Computed values

Task: estimate the transition-state theory on HSE06-D3(BJ)//r2SCAN+rVV10 result for the reaction [C4H9O3P]H* + Hf(NMe2)4 → [C4H9O3P]Hf(NMe2)3* + HNMe2 (Hf(NMe2)4 = tetrakis(dimethylamido)hafnium) at a full inhibitor layer of butylphosphonic acid (bound by BuPO3H2 + H* → PC4H10O3* + H2; 5.1 per nm²), less one molecule per cell, on H-terminated Si(100)-(2×1), one H per surface dimer atom (10 Pa gas pressure, 1.18 nm² cell) (remark: not checked against measurements; with estimated vibrations).
Answer: log10(net TOF / s⁻¹) at 150 °C, without competing reactions -16.6, log10(net TOF / s⁻¹) at 250 °C, without competing reactions -14.6 and log10(net TOF / s⁻¹) at 350 °C, without competing reactions -13.2

Task: estimate the r²SCAN result for an O atom (neighbours Ga at 1.91 Å (which has 4 O), Zn at 2.01 Å (4 O), Zn at 2.06 Å (3 O), In at 2.19 Å (4 O); 2.62 Å from the defect) at an O vacancy holding one H (charge +1; as H on metal; the missing O was bonded to 2 In and 2 Zn; nearest metals Zn at 1.8 Å, In at 2.1 Å, In at 2.3 Å, Zn at 2.5 Å and In at 3.1 Å) in amorphous mixed oxide of indium, gallium and zinc in the atomic proportions 1:1:2 (remark: such values missed their lab check; a learned potential made the glass).
Answer: NQCC C_Q for ¹⁷O -3.39 MHz and EFG tensor asymmetry 0.11

Task: estimate the HSE06 on r2SCAN geometries result for an O atom (bonded to 1 In and 3 Zn at 1.89 to 2.29 Å) in amorphous InGaZnO4 (defect-free, quenched sample 3) (remark: such values missed their lab check; a learned potential made the glass).
Answer: NQCC C_Q for ¹⁷O 1.47 MHz

Q: What does transition-state theory with Eckart tunneling on ωB97M-V//ωB97X-D3(BJ) give for the gas-phase reaction MoOCl4 + Si(NH2)(OSiH3)3 → MoO(NHSi(OSiH3)3)Cl3 + HCl (second reactant: a molecular model of an amino group on oxide; surface modeled: silicon oxynitride) (remark: not checked against measurements)?
A: The log₁₀ reaction probability per collision (100 °C, high-pressure limit) is -10.1, the log₁₀ reaction probability per collision (200 °C, high-pressure limit) is -9.6, the log₁₀ reaction probability per collision (300 °C, high-pressure limit) is -9.3 and the log₁₀ reaction probability per collision (400 °C, high-pressure limit) is -9.0.